Computed values

crystal & symmetry & theory & result \\
\hline
orthorhombic Tl$_2$Al$_3$P$_3$S$_3$ & Pmm2 & PET-OMat-S (machine-learned potential) & Voigt–Reuss–Hill shear modulus 19.58 GPa; Hill Young's modulus E$_H$ 50.40 GPa; isotropic Poisson ratio (VRH) 0.287; longitudinal wave velocity of the polycrystalline aggregate 3.964 km/s; aggregate shear-wave velocity V$_S$ 2.167 km/s; Debye temperature Θ$_D$ from the average sound velocity 247.4 K \\
rhombohedral GeSi$_8$C & R3m & PET-OMAD-S (machine-learned potential) & Voigt–Reuss–Hill shear modulus 51.47 GPa; Hill Young's modulus E$_H$ 130.7 GPa; C$_{11}$ 159.6 GPa; C$_{12}$ 58.08 GPa; C$_{13}$ 53.49 GPa; C$_{33}$ 208.9 GPa \\